Calculated properties

crystal & space group & system & functional & remark & result \\
\hline
Bi$_{2}$AsS(11$\bar{2}$0) surface & No. 166 & film thickness 6.0 Å & DFT-LDA & - & work function φ 4.7 eV \\
P$_{4}$N$_{3}$Cl$_{11}$ & No. 146 & O replacing N (O$_{\mathrm{N}}$), 1 out of 6 & vdW-DF2 & - & total spin moment per cell 1.001 μ_B; maximum local spin moment 0.215 μ_B \\
Pd$_{3}$Ag & No. 65 & - & GGA-PBEsol & - & electronic density of states near the Fermi level (within about 0.4 eV) 1.108 states/eV per atom \\
Eu$_{2}$BiSb$_{2}$ & No. 71 & - & HSE & - & calculated E$_{g}$ 0.0 eV \\
FrRb$_{4}$H$_{5}$(100) surface & No. 71 & film thickness 8.5 Å & MVS & - & VBM depth below vacuum 3.4 eV \\
Hf$_{2}$TaMoSi$_{2}$(100) surface & No. 31 & film thickness 7.0 Å & HSE & doubtful: it includes the strain energy of another functional's geometry & surface energy 2.9 J/m² \\
MnAu$_{5}$Cu$_{6}$(001) surface & No. 71 & film thickness 5.9 Å & GGA-PBEsol & - & work function φ 5.0 eV \\
In$_{3}$Te & No. 123 & - & HSE & doubtful: it includes the strain energy of another functional's geometry & ΔE$_{f}$ -0.1 eV atom⁻¹ \\
GaAl$_{2}$AsSb$_{2}$ & No. 8 & - & WC & - & m$_{e}$* 0.18 m_e \\
NbCo$_{5}$ & No. 216 & neutral vacant Co site (Vac$_{\mathrm{Co}}$) (16-fold site), 24 atoms/cell & HSE & - & electronic density of states near the Fermi level (within about 0.4 eV) 0.364 states/eV per atom; spin polarization near the Fermi level -13.02 %; total spin moment per cell 29.78 μ_B; maximum local spin moment 1.940 μ_B \\
YbPdTl & No. 157 & In replacing Tl (In$_{\mathrm{Tl}}$), 1 out of 9 & HSE & - & electronic density of states near the Fermi level (within about 0.4 eV) 0.409 states/eV per atom \\
HgFeC4N4S4 & I-4 & B substituting for C, 25% B & r²SCAN+rVV10 & - & total spin moment per cell 5 μ_B; maximum local spin moment 3.638 μ_B \\